Simulation summary

- Sc2Rh2Au [P4/mbm]: r2SCAN mean Bader basin volume (Sc) 10.3 Å³, mean Bader basin volume (Rh) 21.2 Å³, mean Bader basin volume (Au) 23.8 Å³
- Pd$_6$GeSi$_2$ [P$\bar{6}$2m]: r2SCAN mean Bader basin volume (Pd) 15.9 Å³, mean Bader basin volume (Ge) 12.0 Å³, mean Bader basin volume (Si) 11.3 Å³
- ordered Ba$_{0.5}$Ca$_{0.5}$Sn$_2$ [F$\bar{4}$3m]: r2SCAN mean Bader basin volume (Ba) 29.2 Å³, mean Bader basin volume (Ca) 18.1 Å³, mean Bader basin volume (Sn) 34.1 Å³
- CrMn$_2$Co$_3$ [Cmmm]: r2SCAN mean Bader basin volume (Cr) 10.1 Å³, mean Bader basin volume (Mn) 10.7 Å³, mean Bader basin volume (Co) 12.5 Å³